DFT results

crystal, theory, remark, nearest-neighbour distance to Zn at the preferred adsorption site [Å], "vertical distance above the outermost atom of the clean surface, at the minimum-energy site [Å]", Bader charge in the ground-state adsorption site [e], absolute Hirshfeld spin moment of the adatom at its most stable site [μB]
isolated Mo adatom on 2 ML of pseudomorphic Zn on Cu(111), r2SCAN+rVV10, "the adatom is metastable, as it's lower once it enters or rearranges the surface; functionals disagree on its spin; the added element's arrangement is assumed", 2.42, 1.72, 0.23, 2.87